* LaRuSi2(010) surface [Cmcm, no. 63]: r²SCAN electron work function 4.6 eV
* Y2Ge5(112) surface [Immm, no. 71]: r²SCAN electron work function 3.9 eV
* MgIn3As3Te [C2/m], (001) surface: r2SCAN+rVV10 electron work function 6.6 eV
* Y4WN4(110) surface [P4/nmm, no. 129]: r²SCAN electron work function 2.7 eV